| formula | symmetry | case | method | remark | classical electron capture barrier at charge -4 from the configuration coordinate diagram [eV] | ΔEb for e⁻ capture (Marcus), initial charge state -4 [eV] |
|---|---|---|---|---|---|---|
| monoclinic HfO2 | P21/c | Rh on Hf's site, net spin 1 μB at charge -4 and 0 μB at charge -5 | HISS | one charge is never the lowest (negative U); such barriers missed their lab check, and real ones can be far lower | 0.11 | 0.09 |